crystal & space group & system & theory & result & experimental value \\
\hline
strontium titanium ruthenium oxide Sr$_2$TiRuO$_6$ & I4/m, No. 87 & +1.5% uniaxial strain along [001] & DFT (PBEsol) & unit-cell edge length a 5.480 Å; lattice parameter c 7.938 Å; theoretical density 5.853 g/cc; mean nearest-neighbour (NN) spacing 2.087 Å; shortest O–neighbor distance in the first coordination shell 1.937 Å; distance from oxygen to the furthest atom in its first coordination sphere 1.988 Å & - \\
Nb3MoRu4 & Pmmm & at 10 GPa & r2SCAN meta-GGA & unit-cell edge length a 2.939 Å; b lattice parameter 5.929 Å; lattice parameter c 6.892 Å; theoretical density 10.77 g/cc; mean nearest-neighbour (NN) spacing 2.678 Å; shortest Mo–neighbor distance in the first coordination shell 2.648 Å & - \\
cubic NbC & - & -3% biaxial strain in the (111) plane & DFT (PBEsol) & unit-cell edge length a 4.395 Å; theoretical density 8.223 g/cc; mean nearest-neighbour (NN) spacing 2.198 Å; shortest C–neighbor distance in the first coordination shell 2.198 Å; distance from carbon to the furthest atom in its first coordination sphere 2.198 Å; out-of-plane strain ε$_⊥$ for the (111) orientation 2.331 % & unstrained NbC (Fm-3m): a = 4.47 Å (298 K), density 7.8 g/cm³ (298 K) \\
tetragonal Sr$_3$Ru$_2$O$_7$ & - & - & DFT (PBE) & unit-cell edge length a 3.970 Å; lattice parameter c 20.43 Å; theoretical density 5.950 g/cc; mean nearest-neighbour (NN) spacing 2.136 Å & a = 3.89, c = 20.732 Å (body-centred tetragonal, n=2 Ruddlesden-Popper, single crystal) \\